Computed values

r²SCAN gives the (010) surface of ruthenium boride RuB (space group Immm) (7.4 Å film) a vacuum work function of 5.45 eV.